Computed values

hydroxylated α-cristobalite SiO₂(101) with 4.9 single silanols per nm², reaction O-H* + CoCp2 → O-Co(C5H5)* + CpH (first ligand exchange), 1.63 nm² supercell by HSE06-D3(BJ)//r2SCAN+rVV10 with a ωB97M-V cluster correction (remark: r2SCAN+rVV10 missed its lab check on barriers; a higher saddle may lie on the way; a spin crossing wasn't calculated) → activation barrier (from the adsorbed state) 1.28 eV, transition-state energy (relative to the separated reactants) 0.52 eV, reverse barrier (from the adsorbed products) 0.78 eV
Si(111) with a monolayer of H (one on each outermost Si atom), etch step (*Si)GeBr3 + H2O(g) → *SiH + GeBr3(OH)(g) (H2O breaking the last Ge-Si back bond), cell area 1.15 nm² by HSE06-D3(BJ)//r2SCAN+rVV10 with a ωB97M-V cluster correction (remark: r2SCAN+rVV10 missed its lab check on barriers) → activation barrier (from the adsorbed state) 2.68 eV, transition-state energy (relative to the separated reactants) 2.46 eV, reverse barrier (from the adsorbed products) 2.20 eV, overall barrier (largest rise from any state to a later one, desorption included) 2.68 eV
pristine Cu(111), reaction acetone → C3H5O* + H* (by C-H scission), surface cell area 0.88 nm² by rev-vdW-DF2//r2SCAN+rVV10 (remark: r2SCAN+rVV10 missed its lab check on barriers) → activation barrier (from the adsorbed state) 1.00 eV, transition-state energy (relative to the separated reactants) 0.59 eV
β-Si₃N₄(0001) surface with 6.0 NH₂ and 6.0 NH groups per nm², etch step (*N)2(*NH)Si(NH2) + HF(g) + HF(g) → (*N)2(*NH)SiF + HF(g) + NH3(g) (HF replacing NH2, with a second HF as the proton's relay), 1.50 nm² supercell by HSE06-D3(BJ)//r2SCAN+rVV10 (remark: r2SCAN+rVV10 missed its lab check on barriers; a higher saddle may lie on the way; the saddle covers only a later part of the step) → activation barrier (from an intermediate) 1.21 eV, transition-state energy (relative to the separated reactants) -0.32 eV
amorphous MoO₃ with an OH density of 4.1 nm⁻², as a model of native Mo oxide, reaction SiMe2(NMe2)2 → SiMe2(NMe2)* + NMe2* (SiMe2(NMe2)2 = bis(dimethylamino)dimethylsilane), surface cell area 1.46 nm² by HSE06-D3(BJ)//r2SCAN+rVV10 (remark: r2SCAN+rVV10 missed its lab check on barriers; a structure isn't fully relaxed; an electron probably moves on adsorption; one patch of a glass that a learned potential made; the adsorbed molecule is an ion) → activation barrier (from the adsorbed state) 1.19 eV
aminated monoclinic HfO₂(001), with 3.8 bridging NH₂ and 3.8 bridging OH per nm², etch step *Hf + *OH + HCl(g) + H2O(g) → *Hf-Cl + H2O(g) + H2O(g) (HCl turning OH into H2O, with H2O as the proton's relay), 1.06 nm² supercell by rev-vdW-DF2//r2SCAN+rVV10 (remark: not checked against measurements; a barrierless path may exist; the surface is metastable, as it has a lower form) → activation barrier (from the adsorbed state) 0.04 eV, transition-state energy (relative to the separated reactants) -0.68 eV
pristine Mo(110), reaction CH3S* + H2 → MeSH + H* at a full inhibitor layer of methanethiol (bound by MeSH → CH3S* + ½ H2; 7.8 per nm²), surface cell area 1.54 nm² by optB88-vdW//r2SCAN+rVV10 (remark: r2SCAN+rVV10 missed its lab check on layers' densities and losses) → activation barrier (from the adsorbed state) 1.10 eV, transition-state energy (relative to the separated reactants) 1.04 eV, reaction energy (from the separated reactants to the adsorbed products) 0.82 eV, reaction energy (from the separated reactants to the separated products) 1.24 eV, reaction energy (from the separated reactants to the separated products, with the surface annealed) 0.75 eV, desorption energy of the gaseous product 0.42 eV
amorphous Al₂O₃ with 7.2×10¹⁴ OH/cm², reaction O-H* + InMe3 → O-InMe2* + CH4 (InMe3 = trimethylindium), surface cell area 1.11 nm² by rev-vdW-DF2//r2SCAN+rVV10 (remark: r2SCAN+rVV10 missed its lab check on barriers; includes a surface proton's move; one patch of a glass that a learned potential made; the slab has a lower form) → activation barrier (from the adsorbed state) 0.35 eV
bare TiN(100), reaction SiH3(NSi2H6) → SiH3* + NSi2H6*, 1.16 nm² cell by r2SCAN+rVV10 (remark: this method missed its lab check on barriers; from a constrained structure, not a true saddle) → activation barrier (from the adsorbed state) 0.04 eV, transition-state energy (relative to the separated reactants) -1.86 eV
pristine Ru(0001), reaction SiMe2(NMe2)2 → C6H17N2Si* + H* (by C-H scission; SiMe2(NMe2)2 = bis(dimethylamino)dimethylsilane), surface cell area 1.01 nm² by rev-vdW-DF2//r2SCAN+rVV10 (remark: r2SCAN+rVV10 missed its lab check on barriers) → activation barrier (from the adsorbed state) 0.26 eV, transition-state energy (relative to the separated reactants) -1.37 eV
W(110) with 3.5 Cl per nm² on its terrace, etch step *WO2 + *Cl → WO2Cl(g) (the W is an adatom, and takes Cl from the terrace), 1.13 nm² cell by RPBE//r2SCAN+rVV10 (remark: not checked against measurements; a higher saddle may lie on the way) → activation barrier 0.97 eV, reverse barrier (from the adsorbed products) 0.67 eV
Cl/Si₀.₅Ge₀.₅(100)-(2×1) (two Cl per dimer, one on each atom), reaction AsH3 → AsH2* + H*, surface cell area 1.22 nm² by HSE06-D3(BJ)//r2SCAN+rVV10 (remark: r2SCAN+rVV10 missed its lab check on barriers; one random arrangement of the alloy) → activation barrier (from the adsorbed state) 1.55 eV, transition-state energy (relative to the separated reactants) 1.34 eV
otherwise H-terminated 4H-SiC(0001̄), reaction SiCl4(g) → SiCl3* + Cl* (dissociative adsorption) at two neighbouring top atoms (bare C and bare C), 0.98 nm² supercell by rev-vdW-DF2//r2SCAN+rVV10 (remark: r2SCAN+rVV10 missed its lab check on barriers; a spin crossing wasn't calculated) → activation barrier (from the adsorbed state) 0.73 eV, transition-state energy (relative to the separated reactants) 0.35 eV, reverse barrier 3.08 eV, overall barrier (largest rise from any state to a later one) 0.73 eV
amorphous Ta₂O₅ with 4.7×10¹⁴ OH/cm², reaction BuSH → SBu* + H* (by S-H scission; BuSH = butanethiol), surface cell area 1.27 nm² by HSE06-D3(BJ)//r2SCAN+rVV10 (remark: r2SCAN+rVV10 missed its lab check on barriers; one patch of a glass that a learned potential made; the slab has a lower form) → activation barrier (from the adsorbed state) 0.77 eV, transition-state energy (relative to the separated reactants) -0.60 eV
otherwise clean GaN(10-10), strained by +3.0% in its plane, reaction H* + H* → H2(g) (recombinative desorption) at two bonded surface atoms (Ga-H and N-H), 1.40 nm² cell by RPBE//r2SCAN+rVV10 (remark: r2SCAN+rVV10 missed its lab check on barriers) → activation barrier 2.32 eV, reverse barrier (from the adsorbed products) 0.75 eV